Computed values

crystal & system & functional & remark & result \\
\hline
β-Si3N4(0001) with 6.0 Si-H and 6.0 NH per nm² & etch step (*N)2(*NH)SiH + HF(g) + H2O(g) → (*N)2(*NH)SiF + H2(g) + H2O(g) (HF replacing H, with H2O as the proton's relay), in-plane supercell area: 1.50 nm2 & r2SCAN+rVV10 & - & bond length of the newly formed Si–F bond in the product state 1.60 angstrom \\
hydroxylated α-cristobalite SiO$_{2}$(101) with 4.9 single silanols per nm² & etch step (*CH2)2(*O)SiF + CH3F(g) → (*CH2)(*O)SiF2 + *CH2(CH3) (CH3F breaking the Si-C back bond; CH2 in place of two of the site's O neighbours), in-plane supercell area: 1.63 nm2 & r2SCAN+rVV10 & - & bond length of the newly formed Si–F bond in the product state 1.60 angstrom; length of the new C-C bond in the product 1.54 Å \\
Si$_{0.5}$Ge$_{0.5}$(100)(2×1) with one F per dimer atom & etch step (*Ge)2SiF2 + F(g) → (*Ge)SiF3 + *Ge• (F• breaking the Si-Ge back bond, from the Si side; once the site has reacted with 1 F2), reactant-state bonds at one Si centre: r(Si–F) = 1.58/1.59 Å, r(Si–Ge) = 2.37/2.37 Å, cell area = 1.22 nm² & r2SCAN+rVV10 & a structure isn't fully relaxed; its electronic state is in doubt; one random arrangement of the alloy & bond length of the newly formed Si–F bond in the product state 1.58 angstrom \\
H-terminated Si(100)-(2×1) (one H per dimer atom) & etch step (*O)2(*SiH)SiF + HF(g) → (*O)(*SiH)SiF2 + *OH (HF breaking the Si-O back bond; O inserted in two of its back bonds), lateral cell size: 1.18 nm² & r2SCAN+rVV10 & - & d(Si–F) of the new bond in the product 1.61 angstrom; d(O–H) of the new bond in the product 0.96 angstrom \\